First-principles data

An O atom (neighbours Ga at 1.80 Å (which has 4 O), Zn at 1.98 Å (4 O), In at 2.06 Å (3 O); 1.76 Å from the defect) at an O vacancy (charge +1; the missing O was bonded to 3 In and 1 Ga; nearest metals Ga at 2.2 Å, In at 2.3 Å, In at 2.4 Å, In at 2.8 Å and In at 3.0 Å) in low-density a-InGaZnO4 (ρ = 5.53 g/cm³) was studied in HSE06 on r²SCAN geometries (remark: a learned potential made the glass; this form is never the stable one in HSE06), where its s-channel spin population in the atom's projector augmented-wave sphere equals 0.004 electrons and its p component of the local spin magnetization in the PAW sphere equals 0.062 electrons.